DFT results

Task: estimate the PET-OMat-S (machine-learned potential) result for ordered Si₀.₅Sn₀.₅ (R3m).
Answer: cell volume per atom 28 Å^3/atom